| crystal | case | theory | remark | result |
|---|---|---|---|---|
| gaseous YH2 | name: yttrium dihydride | ωB97X-D3(BJ) | - | distance between the central Y atom and a coordinating H atom 1.969 angstrom; ∠H–Y–H 119 deg |
| O-transfer step from adsorbed CH3C(O)O to the Rh(111) surface, CH3C(O)O* → CH3CO* + O* | - | RPBE//rev-vdW-DF2 | not checked against measurements | ΔrE for separately adsorbed species 0.45 eV |
| amorphous SiOₓ with x = 1.75 (modelled as Si40O70) | reaction Si-O + NH3 → Si-NH2 + H-O of one molecule with one Si-O bond, at one 1.63 Å bond picked for a low product, with the attacked Si bonded to 4 O, and the leaving O to 2 Si at an angle of 139° to the bond | transition-state theory on r2SCAN+rVV10 | not checked against measurements; the glass is a bond-switching model; no tunnelling or back reaction | log10 of the pre-exponential factor in s⁻¹ at 900 °C, including the zero-point contribution 10.9 |
| the reaction Ir(CO)* → Ir* + CO* on Si-terminated IrSi(011) (axes b < a < c) | - | harmonic transition-state theory on RPBE//rev-vdW-DF2 | - | lg(k_fwd/s⁻¹) at 200 °C -4.8; lg(k_fwd/s⁻¹) at 300 °C -1.8; lg(k_fwd/s⁻¹) at 400 °C 0.3; log10 of the reverse reaction rate per site in s⁻¹ at unit coverages and 300 °C 8.5 |